Q: What does DFT (r2SCAN) give for Lu3ScO6 [#206]?
A: The shear modulus is 77 GPa and the Young's modulus is 200 GPa.

Q: What does DFT (r2SCAN) give for Al2TiO5 [P-1]?
A: The shear modulus is 122 GPa and the Young's modulus is 312 GPa.
In the lab, Al2TiO5 (Cmcm) shows a Young's modulus of 17 GPa (ceramic).

Q: What does DFT (r2SCAN) give for Ba3Y4O9 [R3]?
A: The shear modulus is 50 GPa and the Young's modulus is 129 GPa.

Q: What does DFT (r2SCAN) give for HBO2 (metaboric acid) [#33]?
A: The shear modulus is 72 GPa and the Young's modulus is 163 GPa.

Task: estimate the r²SCAN+D4 result for ZrO(SeO3) [#19].
Answer: shear modulus 20 GPa and Young's modulus 50 GPa

Q: What does DFT (r2SCAN) give for GdMnNiCu3 [#38]?
A: The shear modulus is 55 GPa and the Young's modulus is 142 GPa.

Task: estimate the DFT-PBEsol result for LiCaYPd2 [#62].
Answer: shear modulus 22 GPa and Young's modulus 60 GPa

Q: What does r²SCAN+rVV10 give for Mg2As2Te2S3 [P-3m1]?
A: The shear modulus is 26 GPa and the Young's modulus is 66 GPa.

Q: What does DFT (r2SCAN) give for Mn4Co8Ga3Si [R-3m]?
A: The shear modulus is 111 GPa and the Young's modulus is 282 GPa.

Q: What does DFT (r2SCAN) give for BeWN2 [#160]?
A: The shear modulus is 196 GPa and the Young's modulus is 485 GPa.

Task: estimate the r²SCAN+rVV10 result for InGaSe3 [Cm].
Answer: shear modulus 18 GPa and Young's modulus 45 GPa

Q: What does DFT (r2SCAN) give for half-Heusler titanium nickel tin?
A: The shear modulus is 77 GPa and the Young's modulus is 194 GPa.
In the lab, TiNiSn (F-43m) shows a shear modulus of 67.5 GPa (half-Heusler, isotropic polycrystal, printed as c44, RUS) and a Young's modulus of 171.6 GPa (half-Heusler, polycrystal, RUS).

Task: estimate the DFT (r2SCAN) result for Ba4Pd3Si16As4 [P-43n].
Answer: shear modulus 54 GPa and Young's modulus 132 GPa

Task: estimate the DFT (r2SCAN) result for Na2HgSnS4 [#82].
Answer: shear modulus 8 GPa and Young's modulus 23 GPa

Q: What does DFT (r2SCAN) give for Ta5B12 [#166]?
A: The shear modulus is 250 GPa and the Young's modulus is 583 GPa.

Task: estimate the DFT (r2SCAN) result for Y5Si2B8 [#127].
Answer: shear modulus 106 GPa and Young's modulus 249 GPa

Q: What does DFT (r2SCAN) give for LiAl4O5(OH)3 [#8]?
A: The shear modulus is 79 GPa and the Young's modulus is 199 GPa.

Q: What does r²SCAN+rVV10 give for SnGeSe2 [#14]?
A: The shear modulus is 20 GPa and the Young's modulus is 48 GPa.

Q: What does r²SCAN+rVV10 give for Mg2Ga2SeS4 [#164]?
A: The shear modulus is 27 GPa and the Young's modulus is 67 GPa.

Q: What does r²SCAN+U give for Cu2ZrO4 [#88]?
A: The shear modulus is 84 GPa and the Young's modulus is 223 GPa.

Task: estimate the DFT (r2SCAN) result for Pt2P2HS2Cl [Pc].
Answer: shear modulus 22 GPa and Young's modulus 53 GPa

Task: estimate the r²SCAN+U result for Cs4BiFeO6 [#38].
Answer: shear modulus 17 GPa and Young's modulus 46 GPa

Task: estimate the DFT (r2SCAN) result for LiAlSi2N4 [#7].
Answer: shear modulus 132 GPa and Young's modulus 322 GPa

Task: estimate the DFT (r2SCAN) result for GdLuO3 [R-3].
Answer: shear modulus 65 GPa and Young's modulus 171 GPa

Q: What does DFT (r2SCAN) give for LiScTi2O6 [#146]?
A: The shear modulus is 70 GPa and the Young's modulus is 182 GPa.

Q: What does DFT (r2SCAN) give for Y3TaO7 [C2221]?
A: The shear modulus is 87 GPa and the Young's modulus is 218 GPa.

Q: What does DFT (r2SCAN) give for BaRuIrB2 [#119]?
A: The shear modulus is 46 GPa and the Young's modulus is 120 GPa.

Task: estimate the DFT (r2SCAN) result for Sr4Ga7Al3Ge13 [#218].
Answer: shear modulus 18 GPa and Young's modulus 49 GPa

Q: What does DFT-PBEsol give for MgCu4As2 [P42/mnm]?
A: The shear modulus is 32 GPa and the Young's modulus is 88 GPa.

Q: What does DFT (r2SCAN) give for SrLu3GaSiO9 [P21/c]?
A: The shear modulus is 69 GPa.

Task: estimate the DFT (r2SCAN) result for Li2BaMo2O8 [#15].
Answer: shear modulus 15 GPa and Young's modulus 40 GPa

Q: What does DFT (r2SCAN) give for LiAl5S8 [#81]?
A: The shear modulus is 28 GPa and the Young's modulus is 70 GPa.